{"formula": "triclinic Pd₁₃Sn₂", "sg": "P-1, triclinic", "case": "neutral Sn vacancy, 30 atoms/cell", "xc": "DFT-PBEsol", "density of states within about 0.4 eV of the Fermi energy [states/eV per atom]": 1.209}
{"formula": "V5Al3", "sg": "I-4m2", "case": "(100) surface, 3.7 Å film", "xc": "DFT-r2SCAN", "average distance from each atom to its closest neighbor [Å]": 2.493, "film thickness (nucleus to nucleus) [Å]": 2.679, "closest atom–atom distance [Å]": 2.346}
{"formula": "tetragonal Pt₁₂InSn₃", "sg": "P4/mmm, tetragonal", "case": "Ni substituting for Pt (site 1 of 5), site fraction 1/24", "xc": "DFT-r2SCAN", "a [Å]": 4.013, "lattice constant c [Å]": 16.03, "doped-site bond distance d_avg, averaged over the 12 nearest neighbours [Å]": 2.806, "change in average atomic volume [%]": -0.747}
{"formula": "hexagonal CaPt₂", "sg": "P6₃/mmc, hexagonal", "case": "neutral Pt vacancy (site 1 of 2), 36 atoms/cell", "xc": "DFT-r2SCAN", "density of states within about 0.4 eV of the Fermi energy [states/eV per atom]": 0.484}
{"formula": "(100) tetragonal SrPdZnGe₂ surface", "sg": "I-4m2, tetragonal", "case": "thickness t = 8.5 Å", "xc": "DFT-PBEsol", "electron work function [eV]": 3.9}
{"formula": "W2RuNi2Si4", "sg": "P3m1", "case": "(11-20) surface, 3.9 Å film", "xc": "DFT-PBEsol", "remark": "doubtful: the average over energy may be far from the value at the Fermi level itself, and can even change the other way", "density of states within about 0.2 eV of the Fermi energy [states/eV per atom]": 0.784}
{"formula": "AgAl", "sg": "C2/m", "case": "(100) surface, 4.1 Å film", "xc": "DFT-r2SCAN", "electron work function [eV]": 4.3}
{"formula": "tetragonal Sc₂Ni₄GaGe₃", "sg": "P-4m2, tetragonal", "xc": "DFT-r2SCAN", "density of states within about 0.4 eV of the Fermi energy [states/eV per atom]": 0.578}
{"formula": "(100) orthorhombic RbCuO₂ surface", "sg": "Cmcm, orthorhombic", "case": "thickness t = 7.3 Å", "xc": "DFT-r2SCAN", "surface energy γ [J/m²]": 0.3}
{"formula": "(0001) rhombohedral Ta₄Mo surface", "sg": "R-3m, rhombohedral", "case": "thickness t = 4.7 Å", "xc": "PET-MAD-S 1.6 (machine-learned potential)", "surface energy γ [J/m²]": 3.4}
{"formula": "(010) orthorhombic W₃Mo₂Ni surface", "sg": "Amm2, orthorhombic", "case": "thickness t = 4.8 Å", "xc": "DFT-PBEsol", "surface energy γ [J/m²]": 3.5}
{"formula": "cubic Ca₃InO", "sg": "Pm-3m, cubic", "xc": "SevenNet-0 (machine-learned potential)", "bulk modulus B_0 [GPa]": 52}
{"formula": "trigonal Sr₃TiFe₂O₉", "sg": "P-3m1, trigonal", "case": "Ni substituting for Fe, site fraction 1/6", "xc": "DFT-HSE06", "remark": "doubtful: it includes the strain energy of another functional's geometry", "substitution energy [eV]": 2.3}
{"formula": "Ca3Au4Sn", "sg": "R-3m", "xc": "DFT (LDA)", "density of states within about 0.4 eV of the Fermi energy [states/eV per atom]": 0.408}
{"formula": "rhombohedral Sb₃Se₂", "sg": "R-3m, rhombohedral", "case": "Te substituting for Se, site fraction 1/14", "xc": "DFT (LDA)", "density of states within about 0.4 eV of the Fermi energy [states/eV per atom]": 0.513}
{"formula": "rhombohedral LaPdGaAl", "sg": "R3m, rhombohedral", "xc": "DFT-HSE06", "computed bandgap [eV]": 0.0}